{"compound": "Y2RuAl", "space_group": "Fm-3m", "system": "(110) surface", "method": "r2SCAN", "γ_surf [J/m2]": 1.04}
{"compound": "alpha-Sn", "space_group": "Fd-3m", "system": "(111) surface", "method": "PBE", "γ_surf [J/m2]": 0.65, "lab value": "Sn (I41/amd): mean surface energy 0.68 J/m² (solid at melting point)"}
{"compound": "tantalum monoarsenide (112) surface", "space_group": "I41md, no. 109", "method": "r2SCAN+rVV10", "γ_surf [J/m2]": 2.30}
{"compound": "PbPd4GeAs2 (101) surface", "space_group": "Imm2, no. 44", "system": "alternative termination", "method": "r2SCAN+rVV10", "γ_surf [J/m2]": 1.02}
{"compound": "hcp yttrium (10-12) surface", "method": "PBE", "γ_surf [J/m2]": 1.02}
{"compound": "Sn5Au4Rb (0001) surface", "space_group": "P63/mmc, no. 194", "system": "alternative termination", "method": "r2SCAN", "γ_surf [J/m2]": 0.48}
{"compound": "Th2Ge2As (001) surface", "space_group": "I4/mmm, no. 139", "method": "r2SCAN+rVV10", "γ_surf [J/m2]": 0.85}
{"compound": "cerium nickel borocarbide (110) surface", "space_group": "I4/mmm, no. 139", "method": "r2SCAN", "γ_surf [J/m2]": 1.75}